r2SCAN+rVV10 gives monoclinic AlSbI₆ [C2/m, No. 12] a magnetic moment of 0.00 μB/atom.

DFT (r2SCAN) gives rhombohedral Li₃Cu₄ [R3, No. 146] a magnetic moment of 0.00 μB/atom.

DFT (r2SCAN) gives tetragonal MnCuZn₆ [P4/mmm, No. 123] a magnetic moment of 0.43 μB/atom.

DFT (r2SCAN) gives rhombohedral Sr₂CuO₂Cl [R3̄m, No. 166] a magnetic moment of 0.00 μB/atom.

DFT (r2SCAN) gives triclinic Hf₁₅VO₃₂ [P1, No. 1] (remark: the magnetic order is undecided) a magnetic moment of 0.02 μB/atom.

DFT (r2SCAN) gives rhombohedral PtGe₆₄ [R3̄m, No. 166] a magnetic moment of 0.00 μB/atom.

r2SCAN+D4 predicts that monoclinic AgP₃Se₆ [C2, No. 5] has a magnetic moment of 0.00 μB/atom.

DFT (r2SCAN) gives CdZn4Te4S [Imm2] a magnetic moment of 0.00 μB/atom.

r2SCAN+rVV10 predicts that tetragonal CaRuB [P4/nmm, No. 129] has a magnetic moment of 0.00 μB/atom.

HSE06+D3 gives triclinic Sc₂Te₅O₁₃ [P1̄, No. 2] a magnetic moment of 0.00 μB/atom.

r2SCAN+rVV10 predicts that Pb2MoO5 [C2/m] has a magnetic moment of 0.00 μB/atom.

hybrid DFT (HSE06) gives half-Heusler PrNiBi (remark: 4f moments left out) a magnetic moment of 0.00 μB/atom.

DFT (r2SCAN) predicts that orthorhombic Mg₂TiO₄ (magnesium orthotitanate) [Ima2, No. 46] has a magnetic moment of 0.00 μB/atom.

DFT (r2SCAN) gives tetragonal SrGaAlS₄ [P4/nbm, No. 125] a magnetic moment of 0.00 μB/atom.

r2SCAN+rVV10 predicts that rhombohedral Cd₃ClF₅ [R3̄m, No. 166] has a magnetic moment of 0.00 μB/atom.

r2SCAN+rVV10 gives Bi2P4O13 [C2/c] a magnetic moment of 0.00 μB/atom.

HSEsol gives Mg3Cd8Zn4SnTe16 [I-4] a magnetic moment of 0.00 μB/atom.

DFT (r2SCAN) gives cubic HfMnPt₆ [Fm3̄m, No. 225] a magnetic moment of 0.00 μB/atom.

DFT (r2SCAN) gives monoclinic Sc₃SbSe₂ [C2/c, No. 15] a magnetic moment of 0.00 μB/atom.

r2SCAN+rVV10 gives tetragonal Sr₄In₂N [I4₁/amd, No. 141] a magnetic moment of 0.00 μB/atom.

DFT (r2SCAN) gives orthorhombic Ca₂ZrO₃ [Immm, No. 71] a magnetic moment of 0.00 μB/atom.

r2SCAN+rVV10 predicts that orthorhombic Ca₃Cu₆Sn₅ [Immm, No. 71] has a magnetic moment of 0.00 μB/atom.

DFT (r2SCAN) predicts that hexagonal V₄GaSnC₂ [P6̄m2, No. 187] (remark: the magnetic order is undecided) has a magnetic moment of 0.00 μB/atom.

r2SCAN+rVV10 predicts that tetragonal Ga₃Tc(NO₂)₄(NO₃)₁₆ [I4̄, No. 82] has a magnetic moment of 0.00 μB/atom.